the asymmetric 27.8° grain boundary (2 -8 7)/(-10 4 1) (Σ13) in bcc Mo by LAK + Landauer transport (remark: the same calculation in r2SCAN missed its lab check) → RA product 1.00 fΩ m², average probability that an electron coming from the (2 -8 7) grain is reflected 52.6 %, average probability that an electron coming from the (-10 4 1) grain is reflected 54.4 %, Landauer conductance divided by cross-sectional area 0.5351 ×10¹⁵ S/m²